Calculated properties

## a-WO$_{3}$ vs. a-HfO$_{2}$ substrate pair (the former modeling W native oxide with 4.1 OH/nm², the latter with 6.7 OH/nm²), initial uptake of MoO2Cl2 after the inhibitor (dimethylamino)trimethylsilane (100 Pa; a full layer wherever it stays), precursor pressure of 10 Pa
transition-state theory on HSE06-D3(BJ)//r2SCAN+rVV10 (no better than guessing on published processes) results
remark: r2SCAN+rVV10 missed its lab check on sticking probabilities; first steps on ideal surfaces, not a film's selectivity; one patch of a glass that a learned potential made; this approach missed its lab check on selectivity; uptake on oxidised W is rough
log10 of the uptake rate ratio, surface-oxidized W versus HfO$_{2}$, 250 °C: -14.9